First-principles data

PrCuO3 [R-3c] was studied in PBEsol, where its ΔHf equals -2.11 eV/atom. In4Bi [P-3m1] was studied in PBEsol, where its ΔHf equals 0.02 eV/atom. Within PBEsol, NaSmTe2 [R-3m] is found to have a density of electronic states g(E) within roughly 0.4 eV on either side of the Fermi level of 2.063 states/eV per atom, a spin polarization P close to the Fermi level of 87.93 % and a largest atomic spin magnetic moment of 5.284 Bohr magnetons. Within RPA@r²SCAN, MnNiSeS [Pmm2] (1 + 1 superlattice) is found to have a ΔHf of -0.43 eV/atom.